Simulation summary

Calculations on the gas-phase oxidative addition Pt(CH3)2 + N2H4 → Pt(CH3)2(NH2)2 with ωB97X-D3(BJ) yield a N-N distance (broken bond, in the product) of 3.65 Å, a N-N Mayer bond order (broken bond, in the product) of 0.12, a Pt-N distance (new bond in the product) of 1.93 Å, a Pt-N Mayer bond order (new bond in the product) of 0.99 and a Hirshfeld charge on the Pt in the product of 0.49 e.